DFT results

Crystal & Case & Functional & Remark & Result \\
\hline
(0001) surface of β-Si$_{3}$N$_{4}$ with NH$_{2}$ and NH coverages of 6.0 and 6.0 nm⁻² & N atom (in H6HfN3; bonded to 2 H and Hf; accepting an H bond from N; one of 3 alike) of the adsorbed product of the step N-Hf(NH2)2(NEtMe)* + NH3 → N-Hf(NH2)3* + HNEtMe (earlier: Hf(NEtMe)4 binds at N-H and loses NEtMe as HNEtMe, then NH3 replaces the grafted group's NEtMe with NH2, releasing HNEtMe (twice)), coverage 0.67 per nm² & r²SCAN+rVV10 & the product may have lower forms & bond length N-H 1.01 Å; bond length N-Hf 2.10 Å; hydrogen-bond length from H to its acceptor (accepted from N) 2.02 Å; height above the adsorbate-free surface's top heavy atom 2.2 Å \\
bare Ru(0001) & N atom (bonded to 2 H and C, and to Ru of the surface) of intact adsorbed MeNH2, coverage 0.99 per nm² & r²SCAN+rVV10 & - & bond length N-H 1.02 Å; bond length N-C 1.48 Å; bond length N-Ru (to the surface) 2.20 Å; height above the adsorbate-free surface's top heavy atom 2.3 Å \\
α-cristobalite SiO2(101) with 4.9 single silanols per nm² & N atom (in C8H22HfN3; bonded to 2 H and Hf; accepting an H bond from O) of the adsorbed product of the step O-Hf(NEt2)3* + NH3 → O-Hf(NH2)(NEt2)2* + HNEt2 (earlier: Hf(NEt2)4 binds at O-H and loses NEt2 as HNEt2), coverage 0.61 per nm² & r²SCAN+rVV10 & the product may have lower forms & bond length N-H 1.01 Å; bond length N-Hf 2.10 Å; hydrogen-bond length from H to its acceptor (accepted from O) 1.68 Å; height above the adsorbate-free surface's top heavy atom 1.5 Å \\
amorphous Al2O3 with 7.2 OH per nm² & N atom (bonded to H and 2 C, and to Al of the surface) of intact adsorbed HNEt2, coverage 0.90 per nm² & r²SCAN+rVV10 & one small patch, and a learned potential made the glass; the surface is metastable, as it has a lower form & bond length N-H 1.02 Å; shortest bond length N-C 1.49 Å; longest bond length N-C 1.50 Å; bond length N-Al (to the surface) 2.08 Å; height above the adsorbate-free surface's top heavy atom 0.1 Å \\